Computed values

r²SCAN+rVV10 run on ZnMgLa2Te5 (space group No. 36) finished: Mg-site Vzz = 0.24 ×10²¹ V/m², EFG asymmetry (Mg) = 0.86, abs(CQ) for Mg = 1.15 MHz, frequency of the uppermost Mg NQR line = 0.312 MHz, Zn-site Vzz = 3.72 ×10²¹ V/m², EFG asymmetry (Zn) = 0.08
r²SCAN+U run on MoNiO4 (space group No. 14) finished: Ni-site Vzz = -1.56 ×10²¹ V/m², EFG asymmetry (Ni) = 0.41, abs(CQ) for Ni = 6.09 MHz, frequency of the uppermost Ni NQR line = 3.13 MHz, Mo-site Vzz = 6.41 ×10²¹ V/m², EFG asymmetry (Mo) = 0.45